DFT results

MS1 predicts that GaSnSb (P-3m1) has a formation energy of 0.0 eV per atom.
DFT-PBEsol gives La3Tl3S3Te2Se (Cm) a hole mass (harmonic mean over directions) of 0.409 m_e, a shear modulus (Hill average) of 17.42 GPa, a Young's modulus (Hill average) of 44.92 GPa, a highest zone-centre vibration of the computed cell of 223.3 cm⁻¹, an energy of mixing from LaTlSSe and LaTlSTe in the R3m structure of 2.525 meV/atom and a Poisson's ratio (Hill average) of 0.289.
PET-OMAD-S (machine-learned potential) predicts that Zr2Nb2VN5 (P3m1) has a shear modulus (Hill average) of 163.9 GPa, a Young's modulus (Hill average) of 409.6 GPa, an elastic constant C11 of 478.6 GPa, an elastic constant C12 of 147.3 GPa, an elastic constant C13 of 145.2 GPa and an elastic constant C33 of 639.7 GPa.
DFT (r2SCAN) gives SrCaAg2 (Amm2) an electron-phonon coupling constant λ of 0.258 and an electrons' mean free path at 300 K of 12.99 nm.
DFT-PBEsol gives MoNbO4 (P-421m) a lowest optical phonon at the zone centre (negative if imaginary) of 111.6 cm⁻¹.
HISS gives NbTi3C2Si2 (Pmm2) a density of states within about 0.2 eV of the Fermi level of 0.320 states/eV per atom.
DFT (r2SCAN) predicts that Ti5VAl2C4 (P-3m1) has a volume of 12 Å³ per atom.
r2SCAN+D3(BJ) gives LaGa4 (I4/mmm) a density of states within about 0.2 eV of the Fermi level of 0.319 states/eV per atom.
PET-MAD-S 1.6 (machine-learned potential) predicts that RbSbF6 (rubidium hexafluoroantimonate) (Fm-3m) has a formation energy of -2.7 eV per atom.
hybrid DFT (HSE06) predicts that MgCu4Zn2Ga (P4/mmm) has a density of states within about 0.2 eV of the Fermi level of 0.198 states/eV per atom.
WC gives BaYAgSe3 (Cmcm) a computed smallest direct gap of 1.563 eV.
DFT (r2SCAN) gives NbRuRhCu (Pmmm) (remark: without LO-TO splitting) a highest zone-center phonon of 231 cm⁻¹.
DFT-PBEsol gives double perovskite strontium aluminum niobate ((110) in-plane biaxial strain of +1%) (remark: doubtful: two programs disagree under PBEsol) a lowest optical phonon at the zone centre (negative if imaginary) of -53.11 cm⁻¹.
DFT (LDA) gives YFI2 (P63/mmc) a volume of 26 Å³ per atom.
SevenNet-0 (machine-learned potential) predicts that delafossite ScCuO2 (R-3m) (-1.6% uniaxial strain along [1-100]) has an energy relative to the unstrained cell of 1.468 meV/atom and a uniaxial stress, positive in tension of -2.234 GPa.
DFT-PBEsol predicts that CdZn4Se4Te (Imm2) has a lowest optical phonon at the zone centre (negative if imaginary) of 34.76 cm⁻¹.
DFT (r2SCAN) gives LiCa2PSe (P4/mmm) an electron effective mass of 0.25 electron masses.
r2SCAN+D3(BJ)-ATM predicts that Fr2AgGaF6 (Fm-3m) ((111) in-plane biaxial strain of +0.75%) has a volume of 18 Å³ per atom.
PET-OMAD-S (machine-learned potential) gives Ti4BN3 (Pm-3m) a shear modulus (Hill average) of 166.9 GPa, a Young's modulus (Hill average) of 408.2 GPa, an elastic constant C11 of 520.7 GPa, an elastic constant C12 of 107.9 GPa, an elastic constant C44 of 144.8 GPa and a Poisson's ratio (Hill average) of 0.223.
DSH+SOC predicts that Rb2KTlI4 (P2/m) has a computed band gap of 5.2 eV.
DFT (r2SCAN) gives Zr4IrCu (Cmmm) a density of states within about 0.2 eV of the Fermi level of 0.498 states/eV per atom.
DFT (LDA) gives HgZn2S3 (P63mc) a volume of 21 Å³ per atom.
EV93 gives Li2CaGeSe2S2 (Fmm2) an electron effective mass of 0.47 electron masses.
hybrid DFT (HSE06) predicts that Cd3ZnSe4 (R3m) (under an applied pressure of 2 GPa) has a computed band gap of 1.6 eV.
DFT (r2SCAN) gives GaAl4PAs4 (Imm2) (remark: doubtful) an electron effective mass of 0.33 electron masses.
DFT-PBEsol predicts that MgSc2GeO6 (P-3m1) ((0001) in-plane biaxial strain of +1.6%) has an energy relative to the unstrained cell of 3.248 meV/atom and a mean in-plane stress, positive in tension of 2.743 GPa.
PET-MAD-S 1.6 (machine-learned potential) gives Ti4WMo3C4 (R3m) (remark: doubtful: the cell is unstable against strain in DFT) a shear modulus (Hill average) of 90.25 GPa, a Young's modulus (Hill average) of 237.8 GPa, an elastic constant C11 of 364.0 GPa, an elastic constant C12 of 158.5 GPa, an elastic constant C13 of 133.2 GPa and an elastic constant C33 of 377.6 GPa.
hybrid DFT (HSE06) gives Ga4AlBN6 (R3) (at 8 GPa) a lowest optical phonon at the zone centre (negative if imaginary) of 167.8 cm⁻¹.
DD-RSH-CAM predicts that Cs2LiAlCl6 (Fm-3m) (on the lattice of Cs2LiScCl6) has a computed smallest direct gap of 7.035 eV.
DFT (r2SCAN) predicts that BaTl2S2Se2 (Cccm) has an electron effective mass of 0.41 electron masses.
DFT-PBEsol predicts that LaAuSn (F-43m) has a Poisson's ratio (Hill average) of 0.321, a longitudinal speed of sound in a polycrystal of 3.631 km/s, a transverse speed of sound in a polycrystal of 1.864 km/s and an elastic Debye temperature of 206.6 K.
hybrid DFT (HSE06) predicts that BaSr2S3 (Immm) has a computed smallest direct gap of 3.496 eV, a hole mass (harmonic mean over directions) of 0.551 m_e, a shear modulus (Hill average) of 30.63 GPa, a Young's modulus (Hill average) of 75.92 GPa, a Poisson's ratio (Hill average) of 0.239 and a longitudinal speed of sound in a polycrystal of 4.812 km/s.